compound & space group & case & functional & vacuum work function [eV] \\
\hline
CDyRu$_{2}$Si & Cmcm, no. 63 & (112) face, Ru termination above Si & r²SCAN & 4.2 \\
NbW$_4$Mo$_3$ & Pmmm, orthorhombic & (011)-oriented surface, WMo-terminated, with NbW beneath & r²SCAN & 4.0 \\
SmRh$_3$B & Pm$\bar{3}$m, cubic & (100)-oriented surface, SmRh-terminated, with Rh$_2$B beneath & r²SCAN & 3.6 \\
Ba$_2$Pd$_3$AuSb$_4$ & P$\bar{4}$m2, tetragonal & (100)-oriented surface, BaPdAuSb$_2$-terminated, with BaPd$_2$Sb$_2$ beneath & r2SCAN+rVV10 & 3.9 \\
Ti$_3$Ni$_4$P$_4$ & Pm, monoclinic & (001)-oriented surface, P-terminated, with Ni, Ni, P and Ti beneath & r²SCAN & 5.3 \\
Ca$_2$PdPtZn & Imm2, orthorhombic & (011)-oriented surface, Ca-terminated, with Pd beneath & r²SCAN & 3.1 \\
V$_3$Te & Pm$\bar{3}$n, cubic & (100)-oriented surface, V$_2$Te-terminated, with V beneath & r²SCAN & 3.7 \\
Ni$_5$Pt & C2/m, monoclinic & (110)-oriented surface, Ni-terminated, with Ni and Pt beneath & r²SCAN & 4.5 \\
ErB2C2 & P4/mbm & (001) surface, ending in Er over B2C2 & r²SCAN & 3.8 \\
Ti$_2$CrPt & P4/mmm, tetragonal & (101)-oriented surface, Cr-terminated, with Ti beneath & r²SCAN & 3.7 \\
Zr$_3$AuIn$_2$ & P4/mmm, tetragonal & (100)-oriented surface, terminated by half a layer of AuIn$_2$, with 3 Zr beneath & r²SCAN & 4.0 \\
ErPdSn & P-62m & (0001) surface, ending in Er3Pd over Pd2Sn3 & r²SCAN & 3.2 \\
La$_5$NiGa$_2$ & Pbam, orthorhombic & (110)-oriented surface, terminated by half a layer of Ni, with La beneath & r²SCAN & 2.8 \\
PuWC$_2$ & Pnma, orthorhombic & (101)-oriented surface, Pu-terminated, with C beneath & r²SCAN & 2.2 \\
Ti6Co7Al16 & Fm-3m & (110) surface, ending in Ti2Co3Al8 over 2 Al & r²SCAN & 4.5 \\
L12 TiPd3 & Pm-3m & (100) surface, ending in TiPd over 2 Pd & r²SCAN & 4.5 \\